Computed values

Si(001)-(2×1):H surface, apart from the reacting sites, reaction SiH3Cl(g) → SiH3* + Cl* (dissociative adsorption) at neighbouring atoms of two dimers in one row (bare Si and bare Si), 2.36 nm² supercell | r²SCAN+rVV10 (remark: this method missed its lab check on barriers) | ΔE‡ (from the adsorbed state) 0.23 eV | energy of the transition state above the separated reactants -0.08 eV | reverse activation energy 2.46 eV | energetic span of the reaction path (largest rise from any state to a later one) 0.23 eV
amorphous 2:1:2 indium-gallium-zinc oxide, O atom (bonded to 3 In and 1 Zn; 3.97 Å from the defect) at interstitial H (charge -1; as a hydroxyl; nearest metals Ga at 2.4 Å, Zn at 2.4 Å, Zn at 2.6 Å, Zn at 2.7 Å and Zn at 2.9 Å) | r²SCAN (remark: not checked against measurements; a learned potential made the glass; metals trap two of the electrons, and in HSE06 such forms are almost never as stable as charge +1; includes a lasting rearrangement of the glass; without the cell's charged background, about 0.2 eV higher per unit of positive charge; with the core hole its sign may differ) | O 1s binding energy shift in the initial-state approximation, relative to the O mean in the pristine film 0.29 eV | ΔEB(O 1s, initial state) with respect to the same site in the defect-free cell 0.09 eV
solution-phase reaction CH3C(O)OOH + Si(SiH3)(OSiH3)3 → CH3COOH + Si(OSiH3)4 (solvent: water), 1 mol dm⁻³ in pure water, undissociated forms, no explicit solvent | r²SCAN-D4/SMD//B3LYP-D4 (remark: checked against only a few measurements) | ΔG of reaction (25 °C) -530.1 kJ mol⁻¹
ZrN (No. 225), isolated [111] wire in vacuum, 0.44 nm in diameter,, 10 atoms per unit cell, composition Zr5N5 | PBEsol on rescaled r²SCAN geometries (remark: this method missed its lab check on elements' work functions; counted from a Fermi level inside its gap) | Φ 3.02 eV